compound & symmetry & case & functional & remark & result \\
\hline
Pca2₁ ZrO$_2$ with 6.25% Sn on the cation sites & - & film orientation (111), biaxial strain 0%, one Zr$_{30}$Sn$_2$O$_{64}$ SQS, switching path: uniform, via Pbcm, oxygen through the cation planes & r2SCAN+rVV10 & - & mean anion displacement relative to the cations 0.713 Å; mean effective charge of an anion over its switching displacement -2.03 e \\
the reaction hfac* → CF2C(O)CHC(CF3)O* + F* on Al/Cu-terminated θ-CuAl2(101) & - & hfac: hexafluoroacetylacetonate & harmonic transition-state theory on rev-vdW-DF2 & this method missed its lab check on barriers; the surface itself rearranges & log10 k$_f$(200 °C) in s⁻¹ 10.7; log10 k$_f$(300 °C) in s⁻¹ 11.1; log10 k$_f$(400 °C) in s⁻¹ 11.4; log10(k$_{rev}$/s⁻¹) at 300 °C, per site at unit coverages -1.4 \\
bare NiAl(110) & - & ordered monolayer of the carboxylic acid C12H24O2 (R-COOH → RCOO* + ½ H2, R = undecyl), 4.33 molecules per nm², 1 per cell & rev-vdW-DF2 & this kind of calculation missed its lab check; such changes were mostly too negative & change in work function after coating (Δφ) -1.74 eV \\
Si2N2O & Cmc21 & Cr on Si's site, charge -1, spin 3/2, about C1 symmetry, nucleus: Si with 1 O at 1.63 Å and 3 N at 1.68 to 1.73 Å, 3.08 Å from the atom with the most spin & PBEsol on HSE06 geometries & - & spin density integrated over the atom's Voronoi cell 0.010 electrons \\
S-substituted monoclinic HfO$_2$($\bar{1}$11) (3.1 S/nm² on O sites, starting from the bare surface) & - & recoil ejection of S from the surface, T = 0 K, cell area A = 1.31 nm², E$_{recoil}$ = 7.964 eV, outward and ⊥ surface, outermost S bound to 2 substrate Hf atoms, single trajectory & r2SCAN molecular dynamics & - & peak restoring force on S 4.10 eV/Å; upward shift of the sulfur atom where the force is largest 0.80 Å; outgoing angle θ$_{out}$ measured from the normal as the S gets clear of the surface 25 degrees; E$_{kin}$,∥(S) on clearing the surface 0.16 eV; lattice kinetic energy as the departing S atom clears the slab 0.21 eV; largest displacement of any substrate atom when the sulfur atom breaks free of the surface 0.42 Å \\
α-Ge & - & phosphorus–vacancy pair (P$_{\mathrm{Ge}}$–V$_{\mathrm{Ge}}$), at the measured lattice, charge -2, spin 1/2, about Cs symmetry, nucleus: Ge with 3 Ge at 2.48 to 2.53 Å, with the most spin, mean of 2 alike & DD-PBE0 on HSE06 geometries & probably depends on the cell's size; sensitive to the k-mesh; the isotropic part lacks core polarization & ⁷³Ge isotropic HF parameter a -145 MHz; anisotropic ⁷³Ge hyperfine coupling constant b (A∥ = a + 2b) -5.02 MHz \\
gaseous W(CO)4(PMe3) & - & name: tetracarbonyl(trimethylphosphine)tungsten & r2SCAN-D4//ωB97X-D3(BJ) & not checked against measurements & IP_vert 7.54 eV; adiabatic ionization energy 7.42 eV; vertical electron affinity 1.47 eV; EA_adiab 1.76 eV; E(neutral) − E(anion) at the anion's equilibrium geometry 1.94 eV \\
bare tetragonal SrTiO3(001), SrO-ended & - & ordered monolayer of the carboxylic acid C7H6O2 (R-COOH → RCOO* + H*, R = phenyl, H* on a surface anion), molecular coverage 4.95 nm⁻², 3 per periodic cell & BEEF-vdW on rev-vdW-DF2 geometries & not checked against measurements & monolayer formation energy per molecule from the uncoated substrate and the vapor (negative values favorable) -1.94 eV \\
O interstitial near the Al$_2$SiO$_5$/GaN(0001) interface & - & 0.4 Å into the amorphous Al2SiO5 from interface 2, the N face, (000-1), of GaN against Al2SiO5, bonded to 1 H + 1 N at charge 0, bonded to 2 Al at charge -2 & HISS & one site in one model; a metastable level in HSE06; includes a wider rearrangement of the stack; the defect moves or rebonds away from this site; the same calculation in HSE06 missed its lab check & (0/-1) charge transition level above the VBM of GaN 0.89 eV; (-1/-2) charge transition level above the VBM of GaN 0.93 eV \\
hexagonal TaSi$_2$ & P6$_2$22 & rhodium diffusion via vacancies, substituting for Ta, as a complex with a vacant Ta site & r²SCAN & this method missed its lab check; an upper bound; a lower path may be missing & activation energy for diffusion with a frozen-in vacancy concentration 5.30 eV \\
bare β-Ga2O3(010) & - & C atom (bonded to O and Mo; one of 5 alike) of intact adsorbed Mo(CO)6, coverage 0.73 per nm² & r2SCAN ΔSCF on r2SCAN+rVV10 geometries & its lab check passed, but had no case like this; the surface is metastable, as it has a lower form; less sure, as electrons probably drifted into a level that the hole pulls down & C 1s core-level binding energy (CLBE, from the surface's pre-adsorption vacuum level, aligned to one measured peak) 293.39 eV \\
hexagonal TiB$_2$ & P6/mmm & structure type AlB$_2$, shear plane (0001), shear direction [2$\bar{1}$$\bar{1}$0], other σ$_{ij}$ = 0 & GGA-PBEsol & the same calculation in r2SCAN missed its lab check & τ$_{ideal}$ (true shear stress, first peak) 48.5 GPa \\